Simulation summary

Within HISS, an interfacial N dangling bond backed by two Al and one Ga, with F added, in Si₃N₄ on the polar faces of Al₀.₂₅Ga₀.₇₅N (1.0 Å into the Al0.25Ga0.75N from interface 2, the N face, (000-1), of Al0.25Ga0.75N against Si3N4) (remark: one site in one model; shallow levels aren't counted; a lower structure may be missing; the passivant doesn't stay bonded at the defect; the defect moves or rebonds away from this site; a nearby site is lower; a lower state of another sort isn't counted; its depth differs with its charge) is found to have a stable charge with the Fermi level at the VBM of Al0.25Ga0.75N of 0.00 e and a stable charge with the Fermi level at the CBM of Al0.25Ga0.75N of -2 e.